Simulation summary

When Zr on Si's site next to interstitial O in α-quartz SiO2 in P3221 (charge -2) is calculated with r2SCAN (remark: such values missed their lab check), the initial-state chemical shift of the oxygen 1s binding energy for one atom 0.6 Å from the centre of the defect, referenced to the perfect lattice is -3.24 eV, the initial-state chemical shift of the oxygen 1s binding energy for one atom 2.2 Å from the centre of the defect, referenced to the perfect lattice is -1.54 eV, the initial-state chemical shift of the oxygen 1s binding energy for one atom 2.3 Å from the centre of the defect, referenced to the perfect lattice is -3.81 eV, the initial-state chemical shift of the oxygen 1s binding energy for one atom 2.6 Å from the centre of the defect, referenced to the perfect lattice is -1.76 eV, the initial-state chemical shift of the oxygen 1s binding energy for one atom 2.7 Å from the centre of the defect, referenced to the perfect lattice is -3.07 eV and the initial-state chemical shift of the oxygen 1s binding energy for one atom 3.2 Å from the centre of the defect, referenced to the perfect lattice is -2.33 eV.